Computed values

Within vdW-DF-cx, WMoS2Se2 in P3m1 (remark: doubtful: it includes the strain energy of another functional's geometry) is found to have an E_f of -0.8 eV/atom. ordered Mg₀.₅Hg₀.₅Te in Fd3̄m was studied in PET-MAD-S 1.6 (machine-learned potential), where its E_f equals -0.5 eV/atom. Within r2SCAN meta-GGA, In5SbAs4 in R3m is found to have an E_f of -0.3 eV/atom. Within DFT (PBE), TiSe₂O₆ in P2₁/c is found to have an E_f of -1.5 eV/atom. BaCaMgTeO6 in F-43m was studied in SevenNet-0 (machine-learned potential), where its E_f equals -2.3 eV/atom. Mg2LuCo9 in P63/mmc was studied in DFT (PBE), where its E_f equals -0.1 eV/atom. Experiment gives MgO (Fm-3m) a formation enthalpy of -601.7 kJ/mol (periclase, 298 K, coarse crystals). Within DFT-LDA, rocksalt magnesium oxide (remark: doubtful: it includes the strain energy of another functional's geometry) is found to have an E_f of -2.9 eV/atom. CuZrH6 in R-3m was studied in DFT (PBEsol), where its E_f equals -0.1 eV/atom. ordered Ta₀.₇₅Nb₀.₂₅P in Pmmm was studied in PET-OMat-S (machine-learned potential), where its E_f equals -0.5 eV/atom. Within DFT (PBEsol), Sn₂ZrHfO₆ in Pmm2 is found to have an E_f of -2.5 eV/atom. Within rev-vdW-DF2, GeSb₂S₂Te₂ in R3m is found to have an E_f of -0.2 eV/atom. WHfS₂Te₂ in P6̄m2 was studied in PBE+D3(BJ), where its E_f equals -0.7 eV/atom. Fe₃CoS₂Se₂ in Pm was studied in PET-OMat-S (machine-learned potential), where its E_f equals -0.2 eV/atom. Within DFT (PBEsol), PtAuCu₂Zn₄ in Pmmm is found to have an E_f of -0.2 eV/atom. Within MS2, TeSe₅ in C2 (C2 order with 17% unlike pairs) (remark: doubtful: it includes the strain energy of another functional's geometry) is found to have an E_f of 0.0 eV/atom. Within DFT (PBEsol), orthorhombic La-123 is found to have an E_f of -1.9 eV/atom. Within rev-vdW-DF2, Sn₂Mo₂SSe₇ in P3m1 is found to have an E_f of -0.3 eV/atom. AlCNi₃ in Pm3̄m was studied in DFT (PBE), where its E_f equals -0.2 eV/atom. Sc₂Sb₂Se₃Te₃ in Cm was studied in SevenNet-0+D3(BJ) (machine-learned potential), where its E_f equals -0.8 eV/atom. LuCo₆Ge₆ in P6/mmm was studied in PET-OMat-S (machine-learned potential), where its E_f equals -0.4 eV/atom. GeSi₂N₄ in Pm was studied in r2SCAN meta-GGA (remark: doubtful: it includes the strain energy of another functional's geometry), where its E_f equals -0.9 eV/atom. Measurements on HfO2 (phase not stated) find a formation enthalpy of -271.5 kcal/mol (298 K). Within r2SCAN meta-GGA, hafnium oxide in P4₂/nmc (remark: doubtful) is found to have an E_f of -3.8 eV/atom. Sr₂NbTiO₆ in P4/mmm was studied in MACE-MPA-0 (machine-learned potential), where its E_f equals -3.1 eV/atom. Within PBE+D3(BJ), MoVS₃Se in P3m1 is found to have an E_f of -0.9 eV/atom. Within DFT (PBEsol), ordered Ga₀.₅Al₀.₅P in R3m is found to have an E_f of -0.3 eV/atom. SnGe₄Si in P3m1 was studied in DFT (PBE), where its E_f equals 0.1 eV/atom. ordered AlP₀.₅As₀.₅ in Pmn2₁ was studied in PET-OMAD-S (machine-learned potential), where its E_f equals -0.5 eV/atom. Na₂PtCrF₇ in Cc was studied in PBE+U, where its E_f equals -2.5 eV/atom. Within PET-MAD-S 1.6 (machine-learned potential), Hg₈SSe₃Te₄ in C2/m is found to have an E_f of -0.1 eV/atom. Experiment gives Cu3Sn (phase not stated) a formation enthalpy of -8 kcal/mol, or -0.087 eV/atom (298 K). Within DFT (PBEsol), γ-Cu₃Sn is found to have an E_f of 0.0 eV/atom. AgBiTa₄O₁₂ in P1̄ was studied in WC (remark: doubtful: it includes the strain energy of another functional's geometry), where its E_f equals -2.3 eV/atom. Within PET-OMAD-S (machine-learned potential), Pt3Cd3Al2 in Pmm2 is found to have an E_f of -0.3 eV/atom.